low-quartz SiO2 (0001) surface covered with geminal silanols at 9.7 OH groups per nm², etch step (*O)2SiF2 + H2O(g) + H2O(g) → (*O)SiF2(OH) + *OH + H2O(g) (H2O breaking the Si-O back bond, with a second H2O as the proton's relay), 1.44 nm² cell; HSE06-D3(BJ)//r²SCAN+rVV10 (remark: r2SCAN+rVV10 missed its lab check on barriers); activation barrier (from the adsorbed state): 1.54 eV; transition-state energy (relative to the separated reactants): 0.36 eV; reverse barrier (from the adsorbed products): 0.86 eV